{"compound": "CaMgSi2O6 (amorphous)", "system": "reaction Ca-O + HF → Ca-F + H-O of one molecule with one Ca-O bond, representative site with a 2.26 Å Ca–O bond, target Ca bound to 6 O, leaving O bound to 1 Si and 3 Ca inclined at 90°, 117° and 127° to the bond, pristine site without the molecule", "method": "r2SCAN+rVV10", "remark": "a learned potential made the glass", "q_Bader(attacked Ca) [e]": 1.63, "partial charge (Bader) on the leaving O [e]": -1.58}